First-principles data

Q: What does PET-MAD-S 1.6 (machine-learned potential) give for wurtzite Si₀.₅Ge₀.₅ [P6₃mc]?
A: The volume is 21.4 Å^3/atom.

Q: What does MACE-MPA-0 (machine-learned potential) give for CaBi₂O₆ [P4₂/mnm]?
A: The volume is 14.9 Å^3/atom.

Task: estimate the PBEsol0 result for AlInGa₂S₆ [R3].
Answer: calculated bandgap 2.77 eV

Q: What does PET-OMat-S (machine-learned potential) give for Sn₃Ge₂Si₉ [R3m]?
A: The volume is 23.7 Å^3/atom.

Task: estimate the EAM (force field) result for AgAl₃ [C2/m] (biaxially strained by +1.6% in the (001) plane).
Answer: volume 16.9 Å^3/atom

Task: estimate the DFT (r2SCAN) result for MoReSe₄ [P6̄m2] (remark: doubtful).
Answer: net magnetization 0.17 μ_B/atom

Task: estimate the MACE-MPA-0+D3(BJ) (machine-learned potential) result for AgCuSe [Cmcm].
Answer: polycrystalline shear modulus in the Voigt-Reuss-Hill approximation 16.40 GPa, Hill-averaged Young's modulus 43.72 GPa, Hill-averaged Poisson ratio 0.333, longitudinal sound velocity v_l (polycrystalline) 3.018 km/s, polycrystalline transverse sound velocity 1.511 km/s and Θ_D (elastic) 188.2 K

Task: estimate the DFT (PBE) result for ordered AlP₀.₅As₀.₅ [R3m].
Answer: lowest zone-centre optic mode frequency (negative when imaginary) 90.23 cm⁻¹

Task: estimate the DFT (PBEsol) result for HfTa₂MoC₄ [R3m] (+3% [11̄00] uniaxial strain, lateral dimensions fixed).
Answer: calculated bandgap 0.00 eV

Q: What does SCAN give for ordered Hf₀.₅Zr₀.₅N [P4/nmm] (biaxially strained by +2% in the (001) plane)?
A: The calculated bandgap is 0.00 eV.

Task: estimate the PBE+D3(BJ) result for Y2Se3 [R-3m].
Answer: volume 27.5 Å^3/atom

Task: estimate the PET-OMAD-S+D3(BJ) (machine-learned potential) result for KRbY₂Cd₂As₄ [Cm] (biaxially strained by -1.5% in the (001) plane).
Answer: volume 24.7 Å^3/atom